DFT results

Task: estimate the DFT-PBEsol result for Au5Pd3Sn8 (space group P-3m1, trigonal).
Answer: D(E) averaged from about 0.4 eV below to about 0.4 eV above EF 0.376 states/eV per atom

Task: estimate the DFT-PBEsol result for CuInPd2 (space group P3m1, trigonal) (fixed Ag2CuIn cell) (remark: doubtful).
Answer: D(E) averaged from about 0.4 eV below to about 0.4 eV above EF 0.766 states/eV per atom

Q: What does DFT-PBE give for Ti3V3C2N4 (space group C2/m)?
A: The D(E) averaged from about 0.4 eV below to about 0.4 eV above EF is 0.518 states/eV per atom.

Task: estimate the DFT-PBEsol result for GeHf2SiTe8 (space group Pmmm, orthorhombic).
Answer: D(E) averaged from about 0.4 eV below to about 0.4 eV above EF 0.598 states/eV per atom

Q: What does AM05 give for Ge3Si7W5 (space group Fmm2, orthorhombic) (under uniaxial strain of +2% in the [100] direction)?
A: The D(E) averaged from about 0.4 eV below to about 0.4 eV above EF is 0.172 states/eV per atom.

Q: What does DFT-r2SCAN give for Cr2N4VW (space group P3m1, trigonal)?
A: The D(E) averaged from about 0.4 eV below to about 0.4 eV above EF is 0.547 states/eV per atom.

Task: estimate the r²SCAN+rVV10 result for TaTe2 (space group Pa-3, cubic).
Answer: D(E) averaged from about 0.4 eV below to about 0.4 eV above EF 1.087 states/eV per atom

Task: estimate the DFT-PBE result for inverse trirutile Fe2O6Te (non-spin-polarized).
Answer: D(E) averaged from about 0.4 eV below to about 0.4 eV above EF 0.680 states/eV per atom

Q: What does DFT-r2SCAN give for BaCuF4 (space group Cmc21, orthorhombic) (under uniaxial strain of +1% in the [100] direction)?
A: The D(E) averaged from about 0.4 eV below to about 0.4 eV above EF is 0.316 states/eV per atom.

Q: What does DFT-PBE give for Si7C4Ge3 (space group R3m) (at 3 GPa)?
A: The D(E) averaged from about 0.4 eV below to about 0.4 eV above EF is 0.233 states/eV per atom.

Task: estimate the optB88-vdW result for PtSeTe (space group P-3m1) (P-3m1 order with 25% unlike pairs).
Answer: D(E) averaged from about 0.4 eV below to about 0.4 eV above EF 0.342 states/eV per atom

Task: estimate the MS2 result for HfMoO4 (space group Pc, monoclinic).
Answer: D(E) averaged from about 0.4 eV below to about 0.4 eV above EF 0.365 states/eV per atom